When Cu6Pd2Sn3 in C2/m, monoclinic is calculated with r²SCAN, the DOS within ~0.4 eV of EF is 0.282 states/eV per atom and the energy relative to the composition-weighted average of Pd8Sn3 and Cu8Sn3 in their C2/m forms is -36.89 meV/atom.
We ran HSE on a neutral Fe vacancy (next to 8 Fe) in Fe7Al2 in P-3m1 (36-atom cell) and found that its DOS within ~0.4 eV of EF is 0.334 states/eV per atom, its near-EF spin polarization is -24.50 %, its net μ_spin per cell is 70.9 μ_B and its maximum site-projected spin moment is 2.917 μ_B.